Calculated properties

amorphous InGaZnO4, O atom (bonded to 1 In and 2 Ga; 2.78 Å from the defect) at an O vacancy holding two H (charge 0; as two H on metals; the missing O was bonded to 3 In and 1 Zn; nearest metals Zn at 1.9 Å, In at 2.2 Å, In at 2.2 Å, In at 2.3 Å and Zn at 3.0 Å) by HSE06 on r2SCAN geometries (remark: such values missed their lab check; a learned potential made the glass) -> ¹⁷O quadrupole coupling constant (C_Q) 3.45 MHz